Calculated properties

| compound | symmetry | case | theory | remark | result | lab value |
|---|---|---|---|---|---|---|
| two-atom system of uncharged Ar and Lu in free space | - | lowest electronic state found, relative to the separate atoms | scalar-relativistic MP2 | not checked against measurements | interaction energy at a separation of 1 Å 136.0 eV; interaction energy at a separation of 1.1 Å 90.66 eV; interaction energy at a separation of 1.2 Å 61.02 eV; interaction energy at a separation of 1.3 Å 41.88 eV; interaction energy at a separation of 1.4 Å 29.18 eV; interaction energy at a separation of 1.5 Å 20.44 eV | - |
| wurtzite GaN | No. 186 | Ir in an interstitial position, net spin 1 μB at charge 0 and 0 μB at charge -1 | DFT (r2SCAN) | such values missed their lab check | 0 K emission peak width (FWHM) for capture of a VBM hole by the -1 charge state 0.41 eV | - |
| amorphous Si₃N₄ with areal densities of 4.3 × 10¹⁴ NH₂/cm² and 4.3 × 10¹⁴ NH/cm² | - | surface N atom (bonded to 3 H and Si; donating an H bond to N; 0.9 Å below the adsorbate-free surface's top heavy atom) beside reacted MeSO3H (split into CH3O3S (on Si) and H (on N)), coverage 0.86 per nm² | r2SCAN+rVV10 | one small patch, and a learned potential made the glass; the surface is metastable, as it has a lower form; other products may be lower | length of the shortest nitrogen–hydrogen bond 1.02 Å; largest bonded N–H distance 1.03 Å; bond distance R(N–Si) 1.89 Å; H···N distance of the donated hydrogen bond 2.05 Å | - |
| reaction of HF with VO(OH)₂–OVO(OH)₂ (model compound for V₂O₅) that cleaves the V–O linkage in aqueous solution | - | 3 further explicit waters, etchant at 1 mol/L, a path on which the metal first binds the new group | ωB97M-V/SMD//B3LYP-D4 | this method missed its lab check; includes the metal's uptake of water; the metal may hold too few waters; forms with a further bridge, which can be much lower, were left out | reactant complex (RC) electronic energy relative to infinitely separated reactants -33.2 kJ mol⁻¹; ΔE‡_el (separated reactants → TS1, V-F bond formation) -25.6 kJ mol⁻¹; electronic energy of the pre-cleavage intermediate bearing a new non-water ligand on the metal, referenced to the free reactants -69.0 kJ mol⁻¹; electronic energy of TS2 (V-O bond cleavage) relative to the separated reactants -24.1 kJ mol⁻¹; electronic energy of the product complex relative to the isolated reactants -41.6 kJ mol⁻¹ | - |
| aqueous reaction of the HF₂⁻ ion with SiF₃-OB(OH)₂ (a model cluster for borosilicate glass) that breaks the Si–O bond | - | 3 further explicit waters, etchant at 1 mol/L, a second alternative to the lowest path found, associative path | PBE0-D3(BJ)/SMD//B3LYP-D4 | this method missed its lab check; rough, as a constrained structure stands in for a saddle | Gibbs free energy barrier at 25 °C (largest rise from the reactants or any preceding minimum) 26.6 kJ mol⁻¹ | - |
| diamond cubic Si | - | - | DFT-PBEsol | - | a-axis lattice constant 5.436 Å | a = 5.43 Å (298 K) |
| amorphous In-Ga oxide (In:Ga = 2:1) | - | O atom (bonded to 1 In and 2 Ga; 3.72 Å from the defect) at interstitial H (charge -1; as a hydroxyl; nearest metals Ga at 2.4 Å, In at 2.6 Å, In at 2.6 Å, Ga at 2.8 Å and In at 2.9 Å) | HSE06 on r2SCAN geometries | such values missed their lab check; a learned potential made the glass; metals trap two of the electrons, and in HSE06 such forms are almost never as stable as charge +1 | ¹⁷O NMR quadrupolar coupling parameter C_Q 5.43 MHz | - |
| gas-phase reaction SiH3CH3 → CH3 + SiH3 | - | - | a collision-limit estimate on ωB97M-V//PBE0-D3(BJ) with Lindemann falloff | not checked against measurements | log k upper limit (base 10, k in s⁻¹) at 300 °C and 100 Pa N₂ -16.5 | - |